{"formula": "MnPdF₆", "sg": "R3̄", "xc": "r2SCAN", "formation energy from the elements [eV atom⁻¹]": -2.2}